Simulation summary

GaHf2N (P63/mmc), (10-10) face, film thickness 11.0 Å by rev-vdW-DF2 => theoretical band gap 0.00 eV
As2Sn2Sr (R-3m) by HISS+SOC (remark: doubtful: so small a gap may close between the k-points) => theoretical band gap 0.06 eV
Sc3Mn2PdGe3 (Amm2), (010) surface, 5.6 Å film by HSE03 (remark: not the ground state) => theoretical band gap 0.00 eV
Nb3B2 (P4/mbm), (101) surface, 8.7 Å film by HISS => theoretical band gap 0.00 eV; vs experiment: bulk Nb3B2 (P4/mbm): band gap = 0 eV (metallic, no gap)
AgAu2CaIn3Y2 (Imm2) by r²SCAN+SOC => theoretical band gap 0.00 eV
BaMgS2 (Pnma), (100) face, film thickness 14.3 Å by HSE06 => theoretical band gap 2.07 eV
Mn3Nb2Ta (P4/mmm), (110) face, film thickness 4.3 Å by PBEsol+DMFT => theoretical band gap 0.00 eV
SSbSc2 (R3m), (11-20) face, film thickness 5.6 Å by HSE06 => theoretical band gap 0.00 eV